First-principles data

wolframite-type MgWO4 [P2/c], (010) surface, 5.8 Å film
functional: PBE
average nearest-neighbor distance ⟨d_NN⟩: 1.852 angstrom
distance between the top and bottom atomic planes of the slab: 4.408 angstrom
closest atom–atom distance: 1.787 angstrom

Cr2TiS4 [C2/m, monoclinic], (001) face, 15.8 Å thick film
functional: PBEsol
density of states within about 0.2 eV of the Fermi energy: 0.638 states/eV per atom
degree of spin polarisation around E_F: 21.88 %
highest spin magnetic moment among all atomic sites: 2.397 μB

Sb2Se3 [Pnma, orthorhombic], atomically thin sheet, 1L
functional: LDA
electron affinity (EA): 4.60 eV
expt.: Sb2Se3 (Pnma): electron affinity = 4.15 eV

BaAgNiP2 [I-4m2, tetragonal], (100) face, 4.1 Å thick film
functional: LDA
remark: doubtful: it includes the strain energy of another functional's geometry
surface formation energy: 0.78 J/m^2

NbW2CN2 [P-6m2, hexagonal], neutral nitrogen vacancy, supercell of 24 atoms
functional: r²SCAN
density of states within about 0.4 eV of the Fermi energy: 0.312 states/eV per atom

α-SnO [P4/nmm, tetragonal], atomically thin sheet, thickness of 3 layers
functional: PBE+D3(BJ)
cleavage energy: 0.58 J/m^2

BaSrTi2O6 [P4mm, tetragonal]
functional: PBE
enthalpy of formation: -3.12 eV per atom

Hf2Zr2TiWN6 [C2]
functional: vdW-DF-cx
enthalpy of formation: -1.87 eV per atom

WGeSi [I4mm, tetragonal], hafnium incorporated on the tungsten sublattice, 1 of 9 replaced
functional: PBE
substitution energy E_sub: -0.52 eV

B2 FeRh [Pm-3m], (110) surface, 6.3 Å film
functional: PBEsol
degree of spin polarisation around E_F: -48.74 %
highest spin magnetic moment among all atomic sites: 3.243 μB

Si2GeSn [P3m1, trigonal], gallium incorporated on the silicon sublattice (next to 1 Si and 3 Sn), 1 of 18 replaced
functional: r²SCAN
remark: doubtful
cell spin magnetic moment: 0.371 μB
highest spin magnetic moment among all atomic sites: 0.033 μB

InAl3As4 [Cm, monoclinic], (010) face, 8.2 Å thick film
functional: HSE06@PBE
computed bandgap energy: 1.80 eV

Cu2MnSnS4 [Fmm2, orthorhombic]
functional: PBE
unit-cell parameter a: 7.792 angstrom
cell parameter along the b axis: 7.793 angstrom
c: 10.89 angstrom
mass density: 4.309 g/cm³
average nearest-neighbor distance ⟨d_NN⟩: 2.349 angstrom
mean interatomic distance between manganese and its 4 nearest neighbouring atoms: 2.397 angstrom
expt.: Cu2MnSnS4 (tetragonal, I-42m): density = 4.38 g/cm³

Mg2ZnPd [Fm-3m, cubic]
functional: MACE-MPA-0 (machine-learned potential)
enthalpy of formation: -0.43 eV per atom

W2Cr2P3N [P3m1]
functional: r²SCAN
magnetization M: 0.45 Bohr magnetons per atom

GaAlAs2 [P3m1, trigonal], magnesium incorporated on the aluminum sublattice (site 2 of 2), 1 of 8 replaced
functional: PET-MAD-S 1.6+D3(BJ) (machine-learned potential)
substitution energy E_sub: 0.55 eV